DFT results

When the reaction O-H* + Si(OMe)4 + NH3 → O-Si(OMe)3* + MeOH + NH3 (first ligand exchange) on OH-terminated α-cristobalite SiO2(101) with 4.9 OH nm⁻² as single silanols (1.63 nm² supercell) is calculated with r2SCAN+rVV10, the final length of the Si-O bond formed in the reaction is 1.62 Å.